Q: What does PBEsol give for self-diffusion along the symmetric tilt grain boundary of hcp Ti (boundary plane (10-12), tilt axis [1-210]) (remark: the same calculation in r2SCAN missed its lab check; not relaxed in its magnetic state)?
A: The energy required to form a Ti vacancy is 1.29 eV.